First-principles data

monoclinic HfZr₂PtSe₈ in Pm, No. 6 by GW (G0W0 from PBEsol) → computed band-gap energy 0.96 eV